Simulation summary

harmonic transition-state theory on r2SCAN+rVV10//rev-vdW-DF2 run on the reaction Rh(EtCp)(cod)* → Rh(cyclo[C(CHCH3)CHCHCHCH])(cod)* + H* on Rh(111) precovered with 10.2 H per nm², 1.57 nm² cell, cod: 1,5-cyclooctadiene (remark: the same calculation in rev-vdW-DF2 missed its lab check on clean surfaces' barriers; the slab's lower magnetic state isn't used; may be too fast, as any rise to the separated fragments isn't counted) finished: log10 k_fwd (s⁻¹) at 200 °C = 11.2, log10 k_fwd (s⁻¹) at 300 °C = 11.5, log10 k_fwd (s⁻¹) at 400 °C = 11.7
r2SCAN+rVV10 run on cluster of 5 Pd atoms on a single layer of 1T-HfS2, lowest in energy among the heaped or upright isomers finished: r_min(Pd-Pd) within the cluster = 2.61 Å, shortest distance to a surface S atom = 2.29 Å, net atomic charge summed over the cluster, Bader method = 0.03 e, cluster-projected net spin moment, Hirshfeld scheme = 0.0 Bohr magnetons, cluster adhesion energy referenced to the unrelaxed gas-phase cluster in its supported shape (positive means bound) = 7.97 eV
HSE06 hybrid DFT run on 4H-SiC (space group P63mc), (N_{C} + H_{i}) complex, most favourable atomic arrangement for each defect charge (remark: not checked against measurements) finished: minimum principal component of the elastic dipole tensor for q = 0 (positive = expansive) = -3.0 eV, intermediate principal elastic dipole component, charge 0 (sign convention: positive = expansive) = 0.1 eV, P1 in the 0 charge state (elastic dipole principal values ordered P1 ≥ P2 ≥ P3, positive for dilatation of the crystal) = 1.9 eV
r2SCAN+rVV10 run on α-cristobalite SiO2(101) with 4.9 single silanols per nm², band of the antisymmetric C-H stretch of CH3 bonded to N (the higher in wavenumber of 2 such; 5 modes per cell) at the reacting site after the step Hf-O-H* + Hf(NMe2)4 → Hf-O-Hf(NMe2)3* + HNMe2 (earlier: HfCl4 binds at O-H and loses Cl as HCl, then H2O replaces the grafted group's Cl with OH, releasing HCl (three times)), 1.6 nm² cell (remark: such values missed their lab check in r2SCAN+rVV10; the product may have lower forms) finished: harmonic wavenumber of the lowest mode in the band = 3058 1/cm, max. harmonic freq. in the band = 3094 1/cm
RPBE ΔSCF on r2SCAN+rVV10 geometries run on bare Ta(110), surface Ta atom (bonded to 10 Ta, and to As of the adsorbate; level with the adsorbate-free surface's top heavy atom) beside reacted AsH3 (split into As (on Ta) and 3 × H (on Ta)), coverage 0.81 per nm² (remark: its lab check passed, but had no case like this; other products may be lower) finished: Ta 4f7/2 BE (vs. EF, one-point calibration to experiment) = 21.79 eV, EB(Ta 4f7/2) − EB(substrate Ta 4f7/2) = 0.22 eV
ωB97M-V//r2SCAN+rVV10 run on N2 on the GaN(0001) surface with 3/4 ML OH and 1/4 ML H2O on the top Ga atoms, adsorbed without dissociation, 0.95/nm² (remark: not checked against measurements; the slab has an unscreened polarization field; the surface is metastable, as it has a lower form) finished: E_ads (negative for stable adsorption) = -0.12 eV
r2SCAN meta-GGA run on HfZrO4 (space group Pc), (Ta_{Hf} + H_{i}) complex, ordered alloy, ground-state structure in each charge state (remark: not checked against measurements) finished: trace of the relaxation volume tensor for q = -1, EF at the VBM = 2.2 Å^3, relaxation volume of the defect with charge -1, electron chemical potential at the CBM = 0.1 Å^3
HSE06 hybrid DFT run on α-Al2O3 (space group R-3c), vanadium substituting for Al, defect charge +1, electron spin 1/2, point symmetry ~C1 finished: total net spin on aluminum atoms = 0.01 electrons, total net spin on oxygen atoms = 0.03 electrons, total net spin on vanadium atoms = 0.96 electrons
r2SCAN meta-GGA run on crystalline Si3Ge (P-4m2) with 1.9×10²⁰ cm⁻³ of Te impurities at 1.56% Ge-site occupancy, ordered alloy supercell, periodic charge-neutral doping, pristine r2SCAN lattice constants, SOC not included (remark: not checked against measurements; its carriers are neither clearly free nor bound) finished: energy of the conduction valley at 0.33 of the way from Γ to Z relative to the band edge in the undoped host = 0.189 eV
PBE0-D3(BJ)//ωB97X-D3(BJ) run on gaseous MnCp(C2Me2)(CO), name: (2-butyne)(carbonyl)(cyclopentadienyl)manganese (remark: the singlet is spin-contaminated, so the true gap may differ much; a ground state's spin is unsure) finished: singlet–triplet electronic energy gap (ES − ET) = 0.18 eV
r2SCAN+rVV10 run on shorted PbZr0.5Ti0.5O3 FeCAP (P4mm phase, (001) orientation) with SrO-terminated SrVO3(001) on both sides, 17 cation planes thick, ending in (Zr,Ti)O2, ordered alloy, cubic perovskite SrVO3 strained to fit the film, abrupt single-domain model, planes counted from the interface that the polarization points away from (remark: not checked against measurements) finished: local cation–anion polar displacement normal to the interface at cation plane 7 = 0.28 Å, local cation–anion polar displacement normal to the interface at cation plane 8 = 0.37 Å, local cation–anion polar displacement normal to the interface at cation plane 9 = 0.28 Å, local cation–anion polar displacement normal to the interface at cation plane 10 = 0.37 Å, local cation–anion polar displacement normal to the interface at cation plane 11 = 0.28 Å, local cation–anion polar displacement normal to the interface at cation plane 12 = 0.37 Å
r2SCAN meta-GGA run on GaAs (F-43m) with Al on 1.56% of the Ga sites (3.4×10²⁰ cm⁻³), periodic array of neutral dopants, at the undoped r2SCAN lattice, no spin-orbit coupling (remark: not checked against measurements) finished: electron–dopant scattering potential (rms matrix element × cell volume) for states 0.96 Å⁻¹ apart and 0.43 eV from the band edge = 27 eV Å³
DD-r2SCAN run on cubic C (space group Fd-3m), (Ge_{C} + C_{i}) complex, most favourable atomic arrangement for each defect charge (remark: the spin is unsure) finished: (+1/0) charge transition level above the VBM = 0.93 eV, dε(+1/0)/dP, referenced to the VBM = 1 meV/GPa, pressure coefficient of the energy separation from the (+1/0) level up to the CBM = 5 meV/GPa
r2SCAN meta-GGA run on MgO (space group Fm-3m), vacancy of O, net spin 1 μB at charge +1 and 0 μB at charge 0 finished: mass-weighted displacement ΔQ between charge states +1 and 0 = 1.28 amu^½ Å, ΔR_max between charge states +1 and 0 = 0.09 Å
RPBE on rescaled r2SCAN geometries run on cubic TiN (space group Fm-3m), freestanding 1.06-nm-thick (100)-oriented thin film, 5 atomic layers thick, top surface covered by an ordered oxygen overlayer at 5.6 atoms nm⁻² (remark: partly reconstructed from the ideal cut) finished: DOS at EF per conductor atom = 0.403 states/(eV atom)
B3LYP-D4/C-PCM run on intermediate in the aqueous cleavage of the Si-O bond of Si(OH)2-O in the ring Si(OH)2O(SiH2O) (a cluster model of strained SiO2) by HO2⁻ (keeping its O-O bond), 3 further explicit waters, etchant at 1 mol/L, associative path; at this point: adduct finished: d(Si–O) for the bond to the leaving group = 1.735 Å